First-principles data

Calculations on beta-Ag2MoO4 with r2SCAN yield a magnetic moment of 0.00 μB/atom.
Calculations on monoclinic La5Ir2 in C2/c with r2SCAN yield a formation energy of -0.61 eV/atom.
With r2SCAN, we obtain for monoclinic NiV2S4 in C2/m a density of 4.26 g/cm³, an energy above competing phases of 10 meV/atom, a cohesive energy of 4.71 eV/atom and a states at Fermi level of 0.22 per eV per atom.
With HSE06, we obtain for monoclinic Cs2SiO2(OH)2 in C2/c a calculated least direct gap of 5.61 eV.
With r2SCAN, we obtain for rhombohedral Sc3TiO6 in R3 a largest atomic moment of 0.60 μB, a magnetisation of 0.00 T and a lead of parallel spins over the best other order of -3 meV per magnetic atom.
Calculations on orthorhombic PbZrO4 in Cmmm with r2SCAN yield a calculated least direct gap of 1.44 eV.
With r2SCAN, we obtain for trigonal Ta3Mn7FeAl in P3m1 a largest atomic moment of 2.51 μB, a magnetisation of 0.00 T, a size of the spin polarisation at Fermi level of 0.00 % and a lead of parallel spins over the best other order of -92 meV per magnetic atom.
Calculations on the (20-21) surface of Mg3Al in P63/mmc with r2SCAN yield a surface energy of 0.73 J/m2.